Calculated properties

crystal  theory  remark  log10 of the ratio of reaction rate to collision rate at 100 °C in the high-pressure limit  log10 of the ratio of reaction rate to collision rate at 200 °C in the high-pressure limit  log10 of the ratio of reaction rate to collision rate at 300 °C in the high-pressure limit  log10 of the ratio of reaction rate to collision rate at 400 °C in the high-pressure limit
ligand swap between SiH<sub>2</sub>Cl<sub>2</sub> and Si(CH<sub>3</sub>)<sub>3</sub>(N(CH<sub>3</sub>)<sub>2</sub>) in the gas phase, forming SiHCl<sub>2</sub>N(CH<sub>3</sub>)<sub>2</sub> + SiH(CH<sub>3</sub>)<sub>3</sub>  transition-state theory with Eckart tunneling on ωB97M-V//ωB97X-D3(BJ)  not checked against measurements; part of the path wasn't followed, so the barrier may be higher  -20.5  -17.7  -15.8  -14.5